DFT results

the aqueous reaction HF + Ge(OH)3(SiH3) → GeF(OH)3 + SiH4, undissociated molecules at 1 mol/L in pure water, no explicit solvent by ωB97M-V/C-PCM//B3LYP-D4 (remark: checked against only a few measurements) → Gibbs energy of reaction at 25 °C -54.9 kJ/mol
the gas-phase ligand exchange Al(CH3CH(CH3)O)(CH3)2 + BH3 → AlH(CH3)2 + BH2OCH(CH3)2 by CCSD(T)//ωB97X-D3(BJ) (remark: not checked against measurements) → reaction enthalpy at 298 K -11.4 kJ/mol
gas-phase dissociation Mo(iPrCp)2H2⁺ → Mo(iPrCp)H2⁺ (rearranged) + iPrCp by ωB97M-V//ωB97X-D3(BJ) (remark: not checked against measurements) → dissociation energy at 0 K 5.36 eV
amorphous GeS2, reaction Ge-S + HF → Ge-F + H-S of one molecule with one Ge-S bond, at one 2.35 Å bond picked for a low transition state, with the attacked Ge bonded to 2 S, and the leaving S to 2 Ge at an angle of 83° to the bond by transition-state theory on r²SCAN+rVV10 (remark: not checked against measurements; a learned potential made the glass; the attacked bond doesn't fully break; no tunnelling or back reaction) → log10 of the prefactor in s⁻¹ (including the zero-point term, 25 °C) 14.2, log10 of the rate constant in s⁻¹ (once the molecule is beside the bond, 400 °C) 10.9, log10 of the rate per bond in s⁻¹ (in equilibrium with the gas at 1 bar, 400 °C) 6.1, log10 of the prefactor in s⁻¹ (including the zero-point term, 400 °C) 13.2, log10 of the rate constant in s⁻¹ (once the molecule is beside the bond, 900 °C) 11.6, log10 of the rate per bond in s⁻¹ (in equilibrium with the gas at 1 bar, 900 °C) 6.1
gas-phase oxygen atom transfer reaction Co(CO)₂(NO) + N₂O → CoO(CO)₂(NO) + N₂ by ωB97X-D3(BJ) → N-O distance (reacting bond in the second reactant) 1.18 Å, N-O Mayer bond order (reacting bond in the second reactant) 1.74, Hirshfeld charge on the N at the reaction site in the second reactant 0.22 e
RuAl(110) (clean surface), Cl atom (in Cl4W; bonded to W, and to Ru of the surface) of reacted WCl6 (split into Cl4W (on Al and Ru) and 2 × Cl (on Al and Ru)), 1.00 nm⁻² coverage by PBEsol ΔSCF on r²SCAN+rVV10 geometries (remark: not checked against measurements; other products may be lower) → core-level Cl 2p3/2 binding-energy shift (relative to Cl bonded to W in gaseous WCl6, after adding the adsorbate-free surface's work function) -2.04 eV
amorphous Si₃N₄ with surface densities of 4.3 NH₂ and 4.3 NH per nm², reaction N-H* + SiH3(NSi2H6) → N-SiH3* + disilazane, 1.16 nm² supercell, gas pressure 10 Pa by transition-state theory on ωB97M-V//r²SCAN+rVV10 (remark: r2SCAN+rVV10 missed its lab check on sticking probabilities; its edge-sharing tetrahedra may be unusually reactive; one patch of a glass that a learned potential made; the slab has a lower form; with estimated vibrations) → log10 of the rate constant of the reaction from the adsorbed state in s⁻¹ (250 °C) 2.0
(001) silicon with a SiO₂ overlayer, Si dangling bond (backed by three Si, a model of the Pb1 centre) near the interface, 0.6 Å into the Si from interface 2, total charge 0, reaction: Si-H + NH3 → Si-NH2 + H2 by HISS (remark: one path at one site in one model; an end point may not be fully relaxed; more than one step, with one saddle converged; not checked against measurements) → reverse barrier 1.73 eV
amorphous In-Ga-Zn oxide (In:Ga:Zn = 1:1:2), O atom (bonded to 1 In, 1 Ga and 2 Zn; 3.24 Å from the defect) at interstitial H (charge +1; as a hydroxyl; nearest metals Zn at 2.5 Å, Zn at 2.6 Å, In at 2.7 Å, In at 2.8 Å and Ga at 2.9 Å) by LAK on r²SCAN geometries (remark: such values missed their lab check; a learned potential made the glass; includes a lasting rearrangement of the glass) → quadrupole coupling C_Q of ¹⁷O 2.51 MHz
(0001) surface of ruthenium with every fcc hollow occupied by one hydrogen atom, C atom (in C3H7O; bonded to 3 H and C; one of 2 alike) of reacted acetone (turned into C3H7O (with H from the slab, on Ru)), 0.99 nm⁻² coverage by RPBE ΔSCF on r²SCAN+rVV10 geometries (remark: other products may be lower; the hole is probably overscreened in this small cell) → core-level C 1s binding energy (from the Fermi level, calibrated to one measured line) 284.79 eV
amorphous InGaZnO_x (In/Ga/Zn molar ratio 2/1/3), O atom (bonded to 1 Ga and 2 Zn; 2.39 Å from the defect) at an O vacancy (charge 0; the missing O was bonded to 2 In, 1 Ga and 1 Zn; nearest metals Ga at 1.7 Å, In at 2.1 Å, In at 2.4 Å, Zn at 2.7 Å and Zn at 2.9 Å) by LAK on r²SCAN geometries (remark: such values missed their lab check; a learned potential made the glass; it may ionize in a larger cell) → quadrupole coupling C_Q of ¹⁷O 4.45 MHz
NbPS [Immm], r2SCAN-relaxed structure, a < b < c by r²SCAN + SOC → ballistic conductance per area (across the (111) plane) 0.374 ×10¹⁵ S/m²